| Compound | Symmetry | System | Theory | E_vac − E_CBM [eV] |
|---|---|---|---|---|
| ordered BaTe0.5Se0.5 | #166 | (10-14) face, terminated by Ba2TeSe over Ba2TeSe, from the bulk band edges | r²SCAN+rVV10 | 2.5 |